First-principles data

formula  space group  case  functional  remark  result
t-ZrO2  -  shear strain of +0.75% between the [001] and [110] directions  WC  -  mean electron effective mass 0.76 m_e
triclinic C4H20Cl6Ir2O6  P-1, no. 2  -  r²SCAN+D3(BJ)  -  volume 11 Å³/atom
CoPtV2Si4  Pm  -  r2SCAN meta-GGA  doubtful: it relaxed to a cell whose proportions differ from the given one's by over 8%  net magnetic moment 0.1 μB/atom
hexagonal NbP2  P6/mmm, no. 191  -  DFT-LDA  -  calculated band gap 0.0 eV